First-principles data

Ru2Pt [Immm]
functional: r2SCAN
density: 15.60 g cm⁻³
average nearest-neighbor distance ⟨dNN⟩: 2.641 Å
unit-cell edge length a: 2.708 Å
cell length b: 3.796 Å
c lattice constant: 8.231 Å
average nearest-neighbor distance at the 12-coordinate Ru site: 2.706 Å

HgMg3STe3 [P3m1]
functional: r2SCAN
density: 4.573 g cm⁻³
average nearest-neighbor distance ⟨dNN⟩: 2.671 Å
unit-cell edge length a: 4.468 Å
c lattice constant: 14.46 Å
average nearest-neighbor distance at the 4-coordinate Mg site: 2.709 Å

Ba2MgO2I2 [I4/mmm]
functional: r2SCAN
density: 5.197 g cm⁻³
average nearest-neighbor distance ⟨dNN⟩: 2.687 Å
unit-cell edge length a: 4.311 Å
c lattice constant: 20.10 Å
average nearest-neighbor distance at the 2-coordinate O site: 2.156 Å

barium zirconium sulfide [C2/m]
functional: r2SCAN
density: 4.122 g cm⁻³
average nearest-neighbor distance ⟨dNN⟩: 2.683 Å
unit-cell edge length a: 12.07 Å
cell length b: 6.921 Å
c lattice constant: 6.383 Å
conventional unit cell angle β: 101.1 degrees

SrGa2Se2Te2 [Cccm]
functional: r2SCAN
density: 4.940 g cm⁻³
average nearest-neighbor distance ⟨dNN⟩: 2.620 Å
unit-cell edge length a: 6.569 Å
cell length b: 11.36 Å
c lattice constant: 11.53 Å
average nearest-neighbor distance at the 8-coordinate Sr site: 3.397 Å

HfCrSi2C4 [P3m1]
functional: r2SCAN
density: 5.827 g cm⁻³
average nearest-neighbor distance ⟨dNN⟩: 1.935 Å
unit-cell edge length a: 3.214 Å
c lattice constant: 10.66 Å
average nearest-neighbor distance at the 4-coordinate Cr site: 1.950 Å

BaLaN [P4/nmm]
functional: r2SCAN
density: 4.966 g cm⁻³
average nearest-neighbor distance ⟨dNN⟩: 2.907 Å
unit-cell edge length a: 4.626 Å
c lattice constant: 9.071 Å
average nearest-neighbor distance at the 4-coordinate N site: 2.458 Å

Ca2RuZnO6 [I4/m]
functional: r2SCAN
density: 4.997 g cm⁻³
average nearest-neighbor distance ⟨dNN⟩: 2.021 Å
unit-cell edge length a: 5.331 Å
c lattice constant: 8.011 Å
average nearest-neighbor distance at the 12-coordinate Ca site: 2.742 Å

CoSn [P2_1/m]
functional: r2SCAN
density: 9.306 g cm⁻³
average nearest-neighbor distance ⟨dNN⟩: 2.497 Å
unit-cell edge length a: 3.507 Å
cell length b: 3.854 Å
c lattice constant: 5.008 Å
conventional unit cell angle β: 110.5 degrees

ScHfPtPd [F-43m]
functional: r2SCAN
density: 12.13 g cm⁻³
average nearest-neighbor distance ⟨dNN⟩: 2.857 Å
unit-cell edge length a: 6.599 Å
average nearest-neighbor distance at the 8-coordinate Sc site: 2.857 Å

NaLiBe2Bi2 [P-3m1]
functional: PBEsol
density: 6.185 g cm⁻³
average nearest-neighbor distance ⟨dNN⟩: 2.716 Å
unit-cell edge length a: 4.247 Å
c lattice constant: 8.007 Å
average nearest-neighbor distance at the 3-coordinate Bi site: 2.592 Å

Mg6Ir2Au [P-3m1]
functional: r2SCAN
density: 7.935 g cm⁻³
average nearest-neighbor distance ⟨dNN⟩: 2.676 Å
unit-cell edge length a: 4.549 Å
c lattice constant: 8.493 Å
average nearest-neighbor distance at the 8-coordinate Au site: 2.713 Å

Ba2Mg2SiGe [Pmc2_1]
functional: PBEsol
density: 4.352 g cm⁻³
average nearest-neighbor distance ⟨dNN⟩: 3.008 Å
unit-cell edge length a: 4.773 Å
cell length b: 8.307 Å
c lattice constant: 8.159 Å
average nearest-neighbor distance at the 16-coordinate Ba site: 3.667 Å

nickel monosulfide [Fm-3m]
functional: PBEsol
density: 5.989 g cm⁻³
average nearest-neighbor distance ⟨dNN⟩: 2.326 Å
unit-cell edge length a: 4.652 Å
average nearest-neighbor distance at the 6-coordinate S site: 2.326 Å
measured: NiS (millerite, R3m): density = 5.5 g/cm³ (specific gravity)

LaNaOS [P4/nmm]
functional: r2SCAN
density: 4.382 g cm⁻³
average nearest-neighbor distance ⟨dNN⟩: 2.555 Å
unit-cell edge length a: 4.110 Å
c lattice constant: 9.420 Å
average nearest-neighbor distance at the 4-coordinate S site: 2.728 Å

PbB2HfSe6 [R-3]
functional: HSE06
density: 5.754 g cm⁻³
average nearest-neighbor distance ⟨dNN⟩: 2.133 Å
unit-cell edge length a: 6.472 Å
c lattice constant: 21.03 Å
mean distance between the Se site and its first-shell neighbors: 1.947 Å